First-principles data

K2BeF4 (Pnma); r²SCAN shifted to the HSE06 gap; lowest photon energy with direct absorption coefficient α_dir ≥ 1 μm⁻¹ 9.80 eV; computed blueshift of the absorption onset from the bandgap 0.36 eV; lowest photon energy with direct absorption coefficient α_dir ≥ 10 μm⁻¹ 10.39 eV; direct absorption coefficient at 589 nm 0.00 per μm; ideal solar cell efficiency η (thickness L = 0.5 μm, direct absorption) 0.0 %
O3Rb2V (Cmcm); r²SCAN+U shifted to the HSE06 gap; lowest photon energy with direct absorption coefficient α_dir ≥ 1 μm⁻¹ 3.83 eV; computed blueshift of the absorption onset from the bandgap 0.36 eV; lowest photon energy with direct absorption coefficient α_dir ≥ 10 μm⁻¹ 3.89 eV; direct absorption coefficient at 589 nm 0.00 per μm; ideal solar cell efficiency η (thickness L = 0.5 μm, direct absorption) 0.3 %
NaO14Sb2Sm3Ti2 (C2/m); r²SCAN shifted to the HSE06 gap (remark: 4f levels left out); lowest photon energy with direct absorption coefficient α_dir ≥ 1 μm⁻¹ 4.48 eV; computed blueshift of the absorption onset from the bandgap 0.43 eV; lowest photon energy with direct absorption coefficient α_dir ≥ 10 μm⁻¹ 4.95 eV; direct absorption coefficient at 589 nm 0.00 per μm; ideal solar cell efficiency η (thickness L = 0.5 μm, direct absorption) 0.0 %
Rb4Se6SiSn (P1); r²SCAN+rVV10 shifted to the HSE06 gap; lowest photon energy with direct absorption coefficient α_dir ≥ 1 μm⁻¹ 2.96 eV; computed blueshift of the absorption onset from the bandgap 0.17 eV; lowest photon energy with direct absorption coefficient α_dir ≥ 10 μm⁻¹ 3.72 eV; direct absorption coefficient at 589 nm 0.00 per μm; ideal solar cell efficiency η (thickness L = 0.5 μm, direct absorption) 5.0 %
Ca6Co3O12Sc (C2); r²SCAN+U shifted to the HSE06 gap; lowest photon energy with direct absorption coefficient α_dir ≥ 1 μm⁻¹ 2.77 eV; computed blueshift of the absorption onset from the bandgap 0.02 eV; lowest photon energy with direct absorption coefficient α_dir ≥ 10 μm⁻¹ 3.60 eV; direct absorption coefficient at 589 nm 0.00 per μm; ideal solar cell efficiency η (thickness L = 0.5 μm, direct absorption) 7.4 %
AgK5O2S (P4/mmm); r²SCAN+rVV10 shifted to the HSE06 gap; lowest photon energy with direct absorption coefficient α_dir ≥ 1 μm⁻¹ 3.42 eV; computed blueshift of the absorption onset from the bandgap 0.49 eV; lowest photon energy with direct absorption coefficient α_dir ≥ 10 μm⁻¹ 4.10 eV; direct absorption coefficient at 589 nm 0.00 per μm; ideal solar cell efficiency η (thickness L = 0.5 μm, direct absorption) 1.5 %
AgInCr2O8·2H2O (P-1); r²SCAN shifted to the HSE06 gap; lowest photon energy with direct absorption coefficient α_dir ≥ 1 μm⁻¹ 2.89 eV; computed blueshift of the absorption onset from the bandgap 0.12 eV; lowest photon energy with direct absorption coefficient α_dir ≥ 10 μm⁻¹ 3.06 eV; direct absorption coefficient at 589 nm 0.00 per μm; ideal solar cell efficiency η (thickness L = 0.5 μm, direct absorption) 5.7 %
Bi2O12S3 (C2/c); r²SCAN shifted to the HSE06 gap + SOC; lowest photon energy with direct absorption coefficient α_dir ≥ 1 μm⁻¹ 4.74 eV; computed blueshift of the absorption onset from the bandgap 0.11 eV; lowest photon energy with direct absorption coefficient α_dir ≥ 10 μm⁻¹ 4.91 eV; direct absorption coefficient at 589 nm 0.00 per μm; ideal solar cell efficiency η (thickness L = 0.5 μm, direct absorption) 0.0 %
Ca2CrO6Ta (I4/m); r²SCAN+U shifted to the HSE06 gap; lowest photon energy with direct absorption coefficient α_dir ≥ 1 μm⁻¹ 4.80 eV; computed blueshift of the absorption onset from the bandgap 0.75 eV; lowest photon energy with direct absorption coefficient α_dir ≥ 10 μm⁻¹ 4.98 eV; direct absorption coefficient at 589 nm 0.00 per μm; ideal solar cell efficiency η (thickness L = 0.5 μm, direct absorption) 0.0 %
Sm4GaSbS9 (Aea2); r²SCAN shifted to the HSE06 gap (remark: 4f levels left out); lowest photon energy with direct absorption coefficient α_dir ≥ 1 μm⁻¹ 3.17 eV; computed blueshift of the absorption onset from the bandgap 0.09 eV; lowest photon energy with direct absorption coefficient α_dir ≥ 10 μm⁻¹ 3.35 eV; direct absorption coefficient at 589 nm 0.00 per μm; ideal solar cell efficiency η (thickness L = 0.5 μm, direct absorption) 3.0 %
BiC2LiO6 (R-3); r²SCAN shifted to the HSE06 gap; lowest photon energy with direct absorption coefficient α_dir ≥ 1 μm⁻¹ 5.35 eV; computed blueshift of the absorption onset from the bandgap 0.18 eV; lowest photon energy with direct absorption coefficient α_dir ≥ 10 μm⁻¹ 5.36 eV; direct absorption coefficient at 589 nm 0.00 per μm; ideal solar cell efficiency η (thickness L = 0.5 μm, direct absorption) 0.0 %
CaCsI4K (I4mm); r²SCAN+rVV10 shifted to the HSE06 gap; lowest photon energy with direct absorption coefficient α_dir ≥ 1 μm⁻¹ 5.04 eV; computed blueshift of the absorption onset from the bandgap 0.40 eV; lowest photon energy with direct absorption coefficient α_dir ≥ 10 μm⁻¹ 5.42 eV; direct absorption coefficient at 589 nm 0.00 per μm; ideal solar cell efficiency η (thickness L = 0.5 μm, direct absorption) 0.0 %
C10H4I2O3 (P-1); r²SCAN+rVV10 shifted to the HSE06 gap; lowest photon energy with direct absorption coefficient α_dir ≥ 1 μm⁻¹ 3.13 eV; computed blueshift of the absorption onset from the bandgap 0.10 eV; lowest photon energy with direct absorption coefficient α_dir ≥ 10 μm⁻¹ 3.25 eV; direct absorption coefficient at 589 nm 0.00 per μm; ideal solar cell efficiency η (thickness L = 0.5 μm, direct absorption) 3.2 %
C11H8N4O7 (P-1); r²SCAN+rVV10 shifted to the HSE06 gap; lowest photon energy with direct absorption coefficient α_dir ≥ 1 μm⁻¹ 2.85 eV; computed blueshift of the absorption onset from the bandgap 0.10 eV; lowest photon energy with direct absorption coefficient α_dir ≥ 10 μm⁻¹ 2.91 eV; direct absorption coefficient at 589 nm 0.00 per μm; ideal solar cell efficiency η (thickness L = 0.5 μm, direct absorption) 6.4 %
Br8NaPb2Pu (P-1); r²SCAN+rVV10 shifted to the HSE06 gap; lowest photon energy with direct absorption coefficient α_dir ≥ 1 μm⁻¹ 4.51 eV; computed blueshift of the absorption onset from the bandgap 1.33 eV; lowest photon energy with direct absorption coefficient α_dir ≥ 10 μm⁻¹ 5.53 eV; direct absorption coefficient at 589 nm 0.00 per μm; ideal solar cell efficiency η (thickness L = 0.5 μm, direct absorption) 0.3 %
C26H24Br2CuN4O8 (P-1); r²SCAN+rVV10 shifted to the HSE06 gap; lowest photon energy with direct absorption coefficient α_dir ≥ 1 μm⁻¹ 4.27 eV; computed blueshift of the absorption onset from the bandgap 0.63 eV; lowest photon energy with direct absorption coefficient α_dir ≥ 10 μm⁻¹ 5.28 eV; direct absorption coefficient at 589 nm 0.00 per μm; ideal solar cell efficiency η (thickness L = 0.5 μm, direct absorption) 0.0 %
ClLaO3Se (Pnma); r²SCAN shifted to the HSE06 gap; lowest photon energy with direct absorption coefficient α_dir ≥ 1 μm⁻¹ 6.13 eV; computed blueshift of the absorption onset from the bandgap 0.04 eV; lowest photon energy with direct absorption coefficient α_dir ≥ 10 μm⁻¹ 6.14 eV; direct absorption coefficient at 589 nm 0.00 per μm; ideal solar cell efficiency η (thickness L = 0.5 μm, direct absorption) 0.0 %
Mg3WN4 (Pmn21); r²SCAN shifted to the HSE06 gap; lowest photon energy with direct absorption coefficient α_dir ≥ 1 μm⁻¹ 4.98 eV; computed blueshift of the absorption onset from the bandgap 0.15 eV; lowest photon energy with direct absorption coefficient α_dir ≥ 10 μm⁻¹ 5.06 eV; direct absorption coefficient at 589 nm 0.00 per μm; ideal solar cell efficiency η (thickness L = 0.5 μm, direct absorption) 0.0 %
Au2F12Mg (P-4m2); r²SCAN+rVV10 shifted to the HSE06 gap; lowest photon energy with direct absorption coefficient α_dir ≥ 1 μm⁻¹ 3.64 eV; computed blueshift of the absorption onset from the bandgap 0.12 eV; lowest photon energy with direct absorption coefficient α_dir ≥ 10 μm⁻¹ 3.88 eV; direct absorption coefficient at 589 nm 0.00 per μm; ideal solar cell efficiency η (thickness L = 0.5 μm, direct absorption) 0.8 %
Ac2Cs3NdSe6 (C2/m); r²SCAN+rVV10 shifted to the HSE06 gap (remark: 4f levels left out); lowest photon energy with direct absorption coefficient α_dir ≥ 1 μm⁻¹ 3.25 eV; computed blueshift of the absorption onset from the bandgap 0.26 eV; lowest photon energy with direct absorption coefficient α_dir ≥ 10 μm⁻¹ 3.43 eV; direct absorption coefficient at 589 nm 0.00 per μm; ideal solar cell efficiency η (thickness L = 0.5 μm, direct absorption) 2.4 %
Cl2N2O4PdRb2 (Cmce); r²SCAN shifted to the HSE06 gap; lowest photon energy with direct absorption coefficient α_dir ≥ 1 μm⁻¹ 3.29 eV; computed blueshift of the absorption onset from the bandgap 0.08 eV; lowest photon energy with direct absorption coefficient α_dir ≥ 10 μm⁻¹ 3.33 eV; direct absorption coefficient at 589 nm 0.00 per μm; ideal solar cell efficiency η (thickness L = 0.5 μm, direct absorption) 2.2 %
Cs2ZrIBr5 (I4mm); r²SCAN+rVV10 shifted to the HSE06 gap; lowest photon energy with direct absorption coefficient α_dir ≥ 1 μm⁻¹ 3.25 eV; computed blueshift of the absorption onset from the bandgap 0.03 eV; lowest photon energy with direct absorption coefficient α_dir ≥ 10 μm⁻¹ 3.61 eV; direct absorption coefficient at 589 nm 0.00 per μm; ideal solar cell efficiency η (thickness L = 0.5 μm, direct absorption) 2.5 %
O3TlV (Pbcm); r²SCAN shifted to the HSE06 gap; lowest photon energy with direct absorption coefficient α_dir ≥ 1 μm⁻¹ 4.11 eV; computed blueshift of the absorption onset from the bandgap 0.08 eV; lowest photon energy with direct absorption coefficient α_dir ≥ 10 μm⁻¹ 4.22 eV; direct absorption coefficient at 589 nm 0.00 per μm; ideal solar cell efficiency η (thickness L = 0.5 μm, direct absorption) 0.0 %
Cl3CsMn (R-3m); r²SCAN+U+rVV10 shifted to the HSE06 gap; lowest photon energy with direct absorption coefficient α_dir ≥ 1 μm⁻¹ 5.37 eV; computed blueshift of the absorption onset from the bandgap 0.00 eV; lowest photon energy with direct absorption coefficient α_dir ≥ 10 μm⁻¹ 5.87 eV; direct absorption coefficient at 589 nm 0.00 per μm; ideal solar cell efficiency η (thickness L = 0.5 μm, direct absorption) 0.0 %